Calculated properties

V₃BaO₈ (001) (space group No. 11) by r2SCAN meta-GGA => surface energy σ 0.47 J m-2
vanadium nitride (VN) (space group No. 166) by DFT (PBEsol) => modulus of elasticity in shear 263 GPa, Young modulus 635 GPa [experiment: VN (Fm-3m): shear modulus = 159 GPa (isotropic average); VN (NaCl type, Fm-3m): Young's modulus = 357 GPa]
GaAt3 (space group C2/m) by r2SCAN+rVV10 => magnetic moment per atom 0.00 μ_B/atom
Co2As2O5 (space group P-1) by r2SCAN+U => ΔHf -1.35 eV atom⁻¹
Ni3Pt2O7 (space group P-1) by r2SCAN meta-GGA => average volume per atom 11.0 Å3/atom
K8Ti9Te18 (space group Cm) by r2SCAN+rVV10 => average volume per atom 30.1 Å3/atom
Sr2CoPd6 (space group Fm-3m) by r2SCAN meta-GGA => average volume per atom 19.0 Å3/atom
hafnium(IV) nitride (Hf₃N₄) (space group No. 62) by r2SCAN meta-GGA => magnetic moment per atom 0.00 μ_B/atom
ScLaC₂ (space group No. 12) by r2SCAN+rVV10 => ΔHf -0.38 eV atom⁻¹
CuBiSb2 (space group P-3) by r2SCAN+rVV10 => average volume per atom 27.0 Å3/atom
BiY₄LaO₁₀ (space group No. 14), nonmagnetic calculation by r2SCAN+rVV10 => average volume per atom 14.5 Å3/atom
tungsten dinitride (WN₂) (space group No. 187) by HSE06 hybrid DFT => bulk modulus K at the HSE06 level 398 GPa, modulus of rigidity from HSE06 259 GPa, modulus of elasticity (HSE06) 639 GPa